DFT results

Task: estimate the rev-vdW-DF2 result for La2SSeTe4 (Pm).
Answer: cell parameter a 4.279 angstrom, b lattice parameter 4.302 angstrom, c 12.84 angstrom, density 6.408 g/cm^3, mean nearest-neighbour distance 2.995 angstrom and average distance d_avg from Se to the 5 nearest atoms 3.066 angstrom

Task: estimate the r²SCAN result for GaMg4Rh (I4/mcm).
Answer: cell parameter a 6.510 angstrom and c 10.82 angstrom

Task: estimate the r²SCAN result for a Sn-on-Zr substitution (SnZr) (next to 2 C and 4 N) in CHf3N3Zr3 (P1) (site fraction 1/9).
Answer: cell parameter a 3.275 angstrom, b lattice parameter 5.730 angstrom, average distance from the dopant site to its 6 nearest neighbors 2.548 angstrom and atomic volume change ΔΩ/Ω0 2.002 %

Task: estimate the r²SCAN result for Hf2LaPd9 (P4/mmm).
Answer: cell parameter a 4.052 angstrom and c 12.17 angstrom

Task: estimate the PBEsol result for a F-on-O substitution (FO) (next to 1 Bi) in BiLa6O12 (R-3) (site fraction 1/24).
Answer: cell parameter a 10.40 angstrom, c 9.908 angstrom, mean dopant–nearest-neighbour distance 2.387 angstrom and atomic volume change ΔΩ/Ω0 0.465 %

Q: What does r²SCAN give for CoCuIn3 (P3m1)?
A: The cell parameter a is 4.427 angstrom and the c is 5.327 angstrom.

Task: estimate the PBEsol result for PdPtSi (P4/nmm).
Answer: cell parameter a 3.782 angstrom, c 6.196 angstrom, density 12.35 g/cm^3, mean nearest-neighbour distance 2.345 angstrom and average distance d_avg from Si to the 9 nearest atoms 2.583 angstrom

Q: What does r²SCAN give for a C-on-N substitution (CN) (site 1 of 4) in N8Sc5Y3 (C2/m) (site fraction 1/16)?
A: The cell parameter a is 21.64 angstrom, the b lattice parameter is 3.296 angstrom, the c is 5.724 angstrom, the average distance from the dopant site to its 6 nearest neighbors is 2.352 angstrom and the atomic volume change ΔΩ/Ω0 is 0.758 %.

Q: What does r²SCAN give for a Ga-on-Zn substitution (GaZn) in As2Mg2Zn (P3m1) (site fraction 1/6)?
A: The cell parameter a is 4.160 angstrom, the c is 6.732 angstrom, the average distance from the dopant site to its 7 nearest neighbors is 2.782 angstrom and the atomic volume change ΔΩ/Ω0 is 1.096 %.

Task: estimate the r2SCAN+D3(BJ) result for a Cl-on-S substitution (ClS) (site 2 of 8) in S8SnTi2Zr (P3m1) (site fraction 1/24).
Answer: cell parameter a 3.538 angstrom, c 23.47 angstrom, average distance from the dopant site to its 3 nearest neighbors 2.661 angstrom and atomic volume change ΔΩ/Ω0 -0.316 %

Task: estimate the r²SCAN result for a Cd-on-Ga substitution (CdGa) in Ga2Pt9Ta (P4/mmm) (site fraction 1/8).
Answer: cell parameter a 3.947 angstrom, c 11.77 angstrom, average distance from the dopant site to its 12 nearest neighbors 2.839 angstrom and atomic volume change ΔΩ/Ω0 0.560 %

Task: estimate the r²SCAN result for Cd substituting for Al (5-fold site) in La2Pd4InAl3 (C222) (1 in 9).
Answer: cell parameter a 6.403 angstrom, b lattice parameter 6.440 angstrom, c 10.07 angstrom, average distance from the dopant site to its 5 nearest neighbors 2.727 angstrom and atomic volume change ΔΩ/Ω0 1.355 %

Q: What does PBEsol give for a (0001)-cut slab of Ag3In3Mg (roughly 11 angstroms thick, using the ordered phase's crystallographic axes)?
A: The cell parameter a is 7.949 angstrom, the mean nearest-neighbour distance is 2.857 angstrom and the vertical height h between the lowest and highest atoms is 9.390 angstrom.

Task: estimate the r²SCAN result for Rb substituting for K in KNaHgTe2 (I-4m2) (1 in 9).
Answer: cell parameter a 4.695 angstrom, c 15.34 angstrom, average distance from the dopant site to its 8 nearest neighbors 3.894 angstrom and atomic volume change ΔΩ/Ω0 0.397 %

Q: What does r²SCAN give for Ca2PdPtIn12 (I4/mmm) (remark: doubtful: the k-mesh, or the interpolation on it, may be too coarse)?
A: The cell parameter a is 6.537 angstrom and the c is 19.02 angstrom.

Q: What does r²SCAN give for a Ni-on-Au substitution (NiAu) in Au2PtZn (P4/mmm) (site fraction 1/16)?
A: The cell parameter a is 3.928 angstrom, the c is 4.064 angstrom, the average distance from the dopant site to its 12 nearest neighbors is 2.736 angstrom and the atomic volume change ΔΩ/Ω0 is -1.333 %.

Q: What does r2SCAN+D3(BJ) give for Pt5SSe8Te (P3m1)?
A: The cell parameter a is 3.745 angstrom and the c is 26.01 angstrom.

Q: What does HSE06 give for strontium gallate (SrGa2O4) (Ama2)?
A: The cell parameter a is 8.627 angstrom, the b lattice parameter is 8.968 angstrom and the c is 5.342 angstrom.

Task: estimate the r²SCAN result for an As-on-N substitution (AsN) in AgHf2NZr (P2/m) (site fraction 1/6).
Answer: cell parameter a 4.485 angstrom, b lattice parameter 4.497 angstrom, c 4.543 angstrom, average distance from the dopant site to its 6 nearest neighbors 2.453 angstrom and atomic volume change ΔΩ/Ω0 5.773 %

Task: estimate the r2SCAN+D3(BJ) result for Hf3ZrS7Se (P3m1).
Answer: cell parameter a 3.655 angstrom and c 23.63 angstrom

Task: estimate the r²SCAN result for CNSc4 (C2/m).
Answer: cell parameter a 10.98 angstrom, b lattice parameter 3.276 angstrom and c 5.664 angstrom

Q: What does r²SCAN give for Hg4Se2Te3Zn (Cm)?
A: The cell parameter a is 7.737 angstrom, the b lattice parameter is 4.467 angstrom and the c is 18.52 angstrom.

Task: estimate the PBEsol result for DyNi4Cd (F-43m) (remark: not the ground state).
Answer: cell parameter a 6.906 angstrom

Q: What does r²SCAN give for a Ga-on-Si substitution (GaSi) (12-fold site) in Si7Ti10 (P-31m) (site fraction 1/14)?
A: The cell parameter a is 7.568 angstrom, the c is 5.226 angstrom, the average distance from the dopant site to its 12 nearest neighbors is 2.816 angstrom and the atomic volume change ΔΩ/Ω0 is 0.581 %.